First-principles data

missing Si atom near the SiO2/4H-SiC(1-100) interface, distance to interface 1: 5.5 Å, within 4H-SiC, site coordination: 4 C | HSE (remark: one site in one model; the defect moves or rebonds away from this site; this method missed its lab check) | (+1/0) charge transition level above the VBM of amorphous SiO2: 4.22 eV | (+1/0) charge transition level below the CBM of amorphous SiO2: 3.25 eV | trap energy ET − EV for the 0/-1 transition, with EV of 4H-SiC: 2.27 eV | ε(0/-1) relative to the conduction band minimum of 4H-SiC, measured downward: 0.86 eV | (0/-1) charge transition level above the VBM of amorphous SiO2: 4.43 eV | (0/-1) charge transition level below the CBM of amorphous SiO2: 3.05 eV